compound	space group	case	functional	remark	result
cubic Si	Fd-3m	B on Si's site at the Frank partial of interstitial type, Burgers vector 1/3⟨111⟩, line along ⟨110⟩, fault plane (111), core structure: 5/7 ring, with every atom fourfold, one defect per 15.4 Å of line	HSE06 on r2SCAN geometries	not checked against measurements	most stable charge state (at the core, Fermi level at mid-gap) -1 e; most stable charge state (in the bulk, Fermi level at mid-gap) -1 e
an extra Cd atom in amorphous InGaZnO4	-	Fermi level at mid-gap	DD-PBE0 on r2SCAN geometries	not checked against measurements; a learned potential made the glass	most stable charge state 2 e